DFT results

Ba$_4$Zn$_2$AsPBi$_2$ (#8), (001) plane strained biaxially by +3%, remaining dimensions unchanged by PBE → hole effective mass (harmonic mean over directions) 0.208 m0, strain energy 11.01 meV atom⁻¹, mean in-plane stress (negative in compression) 1.825 GPa
Ca$_2$PBr (#187) by r2SCAN → hole effective mass (harmonic mean over directions) 0.974 m0
F4KLu (#166) by PBE (remark: doubtful) → hole effective mass (harmonic mean over directions) 3.169 m0
Cd$_2$SSe (#160) by rSCAN → hole effective mass (harmonic mean over directions) 0.281 m0
LaYGeI$_2$, two-dimensional crystal by PBE → hole effective mass (harmonic mean over directions) 0.498 m0
Ba$_2$ZrTiO$_6$ (#123), (001) in-plane biaxial strain of -2.4% by PBEsol (remark: doubtful) → hole effective mass (harmonic mean over directions) 1.156 m0, strain energy 19.75 meV atom⁻¹
Ag$_2$Al$_2$SeS$_3$ (#5), (001) in-plane biaxial strain of +1.5% by PBEsol → hole effective mass (harmonic mean over directions) 0.549 m0, strain energy 2.361 meV atom⁻¹, mean in-plane stress (negative in compression) 1.209 GPa
VSbO$_5$ (#38) by SCAN → hole effective mass (harmonic mean over directions) 2.533 m0
Si$_2$O$_3$H$_2$ (#148), -1.2% strain applied along the [0001] axis by rev-vdW-DF2 (remark: doubtful) → hole effective mass (harmonic mean over directions) 6.361 m0
Al$_3$PAs$_2$ (#156), (11$\bar{2}$0) plane strained biaxially by +1.5%, remaining dimensions unchanged by PBEsol → hole effective mass (harmonic mean over directions) 0.266 m0
LiBiSe$_2$ (#99) by PBE+D3 → hole effective mass (harmonic mean over directions) 0.166 m0
MgCr$_2$O$_4$ (#36), +1% strain applied along the [001] axis by PBE (remark: doubtful) → hole effective mass (harmonic mean over directions) 8.622 m0
Al3B5P8 (Pmm2) by LDA → hole effective mass (harmonic mean over directions) 0.459 m0
Mg$_4$CdO$_5$ (#139), using the Mg$_4$ZnO$_5$ cell parameters by PW91 → hole effective mass (harmonic mean over directions) 0.604 m0
SrTiGeO$_5$ (#14), (001) in-plane biaxial strain of -2.4% by PBEsol → hole effective mass (harmonic mean over directions) 2.639 m0, strain energy 10.40 meV atom⁻¹, mean in-plane stress (negative in compression) -5.606 GPa
ZnSnO$_3$ (#155) by PBE → hole effective mass (harmonic mean over directions) 1.729 m0
Pb$_2$AlTaO$_6$ (#123), (001) in-plane biaxial strain of +0.5% by PBE → hole effective mass (harmonic mean over directions) 0.492 m0, strain energy 0.569 meV atom⁻¹, mean in-plane stress (negative in compression) 1.651 GPa
ZrGe$_3$Si$_2$N$_8$ (#5), (001) in-plane biaxial strain of -1.5% by PBEsol (remark: doubtful) → hole effective mass (harmonic mean over directions) 1.423 m0
SnSiO4 (P21), +3% biaxial strain in the (001) plane, other dimensions held by PBE (remark: doubtful) → hole effective mass (harmonic mean over directions) 3.972 m0
BVO$_4$ (#82), under an applied pressure of 4 GPa by MS2 (remark: doubtful) → hole effective mass (harmonic mean over directions) 3.010 m0
cubic BAs (F-43m) by GLLB-SC → hole effective mass (harmonic mean over directions) 0.229 m0
SnGeSi$_{14}$ (#111) by PBEsol (remark: doubtful: the gap is so narrow that the bands may be inverted) → hole effective mass (harmonic mean over directions) 0.215 m0
Ge4SnSiN8 (R3m), +0.5% biaxial strain in the (0001) plane by revPBE → hole effective mass (harmonic mean over directions) 0.751 m0, strain energy 0.840 meV atom⁻¹, mean in-plane stress (negative in compression) 2.511 GPa
Hg$_6$Si$_2$O$_7$ (#12), +1.6% uniaxial deformation along [100], cell otherwise fixed by LDA → hole effective mass (harmonic mean over directions) 0.735 m0